Calculations on SiHF on a tetragonal MoSi2(110) surface terminated by both Mo and Si atoms with rev-vdW-DF2 yield a shortest bond from adsorbate Si to surface Si of 2.27 Å, a shortest interfacial Si–Mo bond, adsorbate Si to surface Mo of 2.59 Å, a shortest interfacial H–Mo bond, adsorbate H to surface Mo of 1.84 Å, a d(F–Si) in the adsorbate of 1.61 Å and a d(Si–H) in the adsorbate of 1.78 Å.